crystal  symmetry  case  method  remark  result
USiSe  #139  -  r²SCAN  doubtful: it relaxed to a cell whose proportions differ from the given one's by over 8%  density of states N(E) averaged over approximately E_F ± 0.4 eV 0.780 states/eV per atom; spin polarization near E_F 72.55 %; largest on-site spin moment 2.025 μ_B
MgIn2VO6  #146  neutral antisite Mg on the In sublattice (site 2 of 2), supercell of 40 atoms  N12  -  density of states N(E) averaged over approximately E_F ± 0.4 eV 0.269 states/eV per atom; spin polarization near E_F 76.18 %; M_tot per cell 2.998 μ_B; largest on-site spin moment 0.853 μ_B
Hf3TaAl2C2  #156  Zr replacing Hf (site 2 of 3), substitution level 1/12  r²SCAN  -  unit cell dimension a 3.211 Å; c 14.27 Å; mean distance between the dopant and its 3 nearest neighbours 2.273 Å; relative change in volume per atom 0.324 %
MgZnAgF5  #36  -  HSE06  -  energy of mixing ΔE_mix (reference states: Mg2AgF5 and Zn2AgF5, both in space group Cmcm) -0.232 meV atom⁻¹
YScCu2(110) surface  #123  4.7-Å-thick slab  r²SCAN  -  surface energy per unit area 1.20 J/m^2
Ba2MgAu3Zn4  #115  Ag replacing Mg, substitution level 1/4  r²SCAN  -  density of states N(E) averaged over approximately E_F ± 0.4 eV 0.490 states/eV per atom
delafossite LaCuO2  #166  Te replacing Cu, x_Te = 25%  r²SCAN  -  M_tot per cell 1 μ_B; largest on-site spin moment 0.154 μ_B
IrZn8  I4/mmm  -  GGA-PBEsol  -  density of states N(E) averaged over approximately E_F ± 0.2 eV 0.291 states/eV per atom
PbAt2  #12  Te replacing At, substitution level 1/24  LDA  -  energy of substitution 1.44 eV
ordered ScSi0.75Ge0.25  #8  -  rMS-RPBEl  -  calculated bandgap 0.00 eV
wurtzite InAs  #186  Al replacing In, substitution level 1/18  GGA-PBEsol  -  energy of substitution -0.40 eV
Ga8TeSe3S4  Cm  As substituting for Se (site 3 of 3), 16.7% As  vdW-DF-C09  -  calculated widest DOS gap near the Fermi level E_F 0.825 eV; calculated gap between the highest occupied and lowest unoccupied levels 0.000 eV
Sr2AgGa  Amm2  (010) surface, 6.8 Å film  r2SCAN+SOC  -  calculated bandgap 0.00 eV
Ge3PO4F3  #1  neutral interstitial F, supercell of 33 atoms  HLE16  -  M_tot per cell 1 μ_B; largest on-site spin moment 0.472 μ_B
Mo12PtSi3  Pmmm  neutral Mo vacancy (site 4 of 5), 32-atom cell  HSE06  -  density of states N(E) averaged over approximately E_F ± 0.4 eV 0.493 states/eV per atom
Pt4S4Se3Te  #156  -  vdW-DF3-opt1  -  density of states N(E) averaged over approximately E_F ± 0.4 eV 0.215 states/eV per atom